Crystal	System	Theory	tin–fluorine Wiberg bond order (WBO)	Lowest Sn–OH Wiberg bond index	Highest WBI among the Sn–OH bonds
aqueous [SnF(OH)3]²⁻	seesaw, singlet	ωB97M-V/SMD//B3LYP-D4 with no outer waters	0.25	0.45	0.53
[SnF2(OH)4]2- (solvent: water)	oct., spin mult. 1	ωB97M-V/SMD//B3LYP-D4 with no outer waters	0.41	0.51	0.54